When tetragonal Ti<sub>2</sub>HfGa<sub>5</sub> [I4mm, No. 107] (same cell size and shape as Sc<sub>2</sub>HfGa<sub>5</sub>) is calculated with PBEsol+DMFT, the largest screened d-shell local moment in the paramagnetic phase is 0.231 Bohr magnetons, the max. instantaneous d moment is 1.659 Bohr magnetons and the m*/m<sub>band</sub> is 1.168.